DFT results

formula  space group  theory  result  lab value
PtGaAl  R-3m  r²SCAN  D_calc 9.36 g/cm³; energy above the lowest-energy combination of other phases 4 meV atom⁻¹; cohesive energy (E_coh) 4.84 eV atom⁻¹; electronic density of states at the Fermi level N(E_F) 0.36 per eV per atom  -
BaZrN2  P4/nmm  r2SCAN+rVV10  D_calc 5.89 g/cm³; energy above the lowest-energy combination of other phases -135 meV atom⁻¹; cohesive energy (E_coh) 6.05 eV atom⁻¹  -
WAs  P4/nmm  PBE  D_calc 13.45 g/cm³; cohesive energy (E_coh) 5.56 eV atom⁻¹; electronic density of states at the Fermi level N(E_F) 0.47 per eV per atom  -
Na3TlI4  Cmcm  r2SCAN+rVV10  D_calc 4.69 g/cm³; energy above the lowest-energy combination of other phases 16 meV atom⁻¹; cohesive energy (E_coh) 2.71 eV atom⁻¹  -
LaRh  P63/mmc  PBE  D_calc 7.99 g/cm³; energy above the lowest-energy combination of other phases -66 meV atom⁻¹; cohesive energy (E_coh) 5.72 eV atom⁻¹; electronic density of states at the Fermi level N(E_F) 0.34 per eV per atom  -
Cs3Mg(PH2)2(PO4)  P-1  r²SCAN  D_calc 2.86 g/cm³; energy above the lowest-energy combination of other phases 13 meV atom⁻¹; cohesive energy (E_coh) 3.77 eV atom⁻¹  -
CdBrCl  P2/m  r2SCAN+rVV10  D_calc 4.70 g/cm³; energy above the lowest-energy combination of other phases 3 meV atom⁻¹; cohesive energy (E_coh) 2.61 eV atom⁻¹  -
ThN2H2  P21/c  r2SCAN+rVV10  D_calc 7.84 g/cm³; energy above the lowest-energy combination of other phases 30 meV atom⁻¹; cohesive energy (E_coh) 5.19 eV atom⁻¹  ThN2H2 (R-3m): density = 7.01 g/cm³ (powder, X-ray density)
Pt2Ga3  P-3m1  r2SCAN+rVV10  D_calc 12.30 g/cm³; energy above the lowest-energy combination of other phases 17 meV atom⁻¹; cohesive energy (E_coh) 4.90 eV atom⁻¹; electronic density of states at the Fermi level N(E_F) 0.24 per eV per atom  -
PbMgGe2Cl14  P-3  vdW-DF-cx  D_calc 2.63 g/cm³; energy above the lowest-energy combination of other phases 51 meV atom⁻¹  -
Nb2AlGeSb2  Amm2  r²SCAN  D_calc 6.92 g/cm³; energy above the lowest-energy combination of other phases 202 meV atom⁻¹; cohesive energy (E_coh) 4.43 eV atom⁻¹; electronic density of states at the Fermi level N(E_F) 0.35 per eV per atom  -
Y2C electride  R-3m  r2SCAN+rVV10  D_calc 4.58 g/cm³; energy above the lowest-energy combination of other phases -66 meV atom⁻¹; cohesive energy (E_coh) 5.89 eV atom⁻¹; electronic density of states at the Fermi level N(E_F) 0.41 per eV per atom  -
Zr3Hg  Pm-3m  PBEsol  D_calc 9.39 g/cm³; electronic density of states at the Fermi level N(E_F) 0.77 per eV per atom  -
BiPtI  P-3m1  r2SCAN+rVV10  D_calc 10.25 g/cm³; energy above the lowest-energy combination of other phases 107 meV atom⁻¹; cohesive energy (E_coh) 3.61 eV atom⁻¹; electronic density of states at the Fermi level N(E_F) 0.32 per eV per atom  -
B2 YIn  -  PBEsol  D_calc 6.65 g/cm³; electronic density of states at the Fermi level N(E_F) 0.50 per eV per atom  -
TaTc  Pm-3m  r2SCAN+rVV10  D_calc 14.64 g/cm³; energy above the lowest-energy combination of other phases -182 meV atom⁻¹; cohesive energy (E_coh) 8.08 eV atom⁻¹; electronic density of states at the Fermi level N(E_F) 0.21 per eV per atom  -